Simulation summary

- Cd2FeGaO5 [No. 9]: r2SCAN net magnetic moment 0.00 μB/atom
- MnPdPtNi [No. 47], lattice parameters set to MnCoPtNi values: PBE net magnetic moment 1.11 μB/atom
- Cs2MnSe2O6 [No. 166]: PBE+U net magnetic moment 0.00 μB/atom
- Sr3Hf2RuO9 [No. 123], lattice parameters set to Sr3Ti2RuO9 values: r2SCAN net magnetic moment 0.14 μB/atom